According to MS1, Cs4CdFeF8 (No. 65) (remark: doubtful: it includes the strain energy of another functional's geometry) has a mixing energy relative to Cs2CdF4 and Cs2FeF4 in the I4/mmm structure of -2.430 meV/atom.